Compound	Space group	System	Method	Remark	Result
Ti4GeBi2	I4/mcm	-	a learned potential, on slabs that it relaxed and DFT didn't	-	mean surface energy of the equilibrium shape, from slabs that a learned potential relaxed and DFT didn't 1.33 J/m²; share of the equilibrium shape on its main form of face, from slabs that a learned potential relaxed and DFT didn't 41 %; flatness of the equilibrium shape, from slabs that a learned potential relaxed and DFT didn't 1; elongation of the equilibrium shape, from slabs that a learned potential relaxed and DFT didn't 1.16; sphericity of the equilibrium shape, from slabs that a learned potential relaxed and DFT didn't 0.94
rhombohedral TiIn3Mn3SbO12	R3, no. 146	-	r²SCAN+U	-	theoretical band gap with spin-orbit coupling 1.46 eV
hexagonal Hg2Au	P63/mmc, no. 194	-	r²SCAN+rVV10	-	volume 21.0 Å³/atom
Sm2ReBC	Pnma	(101) surface	r²SCAN	-	surface energy 1.45 J/m2
orthorhombic ScZnLiO3	Pnma, no. 62	-	r²SCAN+rVV10	-	volume 9.7 Å³/atom
monoclinic Ti2Te3	Cm, no. 8	-	PBEsol	the magnetic order is undecided	largest atomic moment 0.55 μB; magnetisation 0.02 T; size of the spin polarisation at Fermi level 6 %
tetragonal Be3CdS4	I-42m, no. 121	-	r²SCAN+rVV10	-	bulk modulus 88 GPa
(302) orthorhombic ZnBe2Na3P3 surface	Cmcm, no. 63	-	r²SCAN	-	surface energy 0.79 J/m2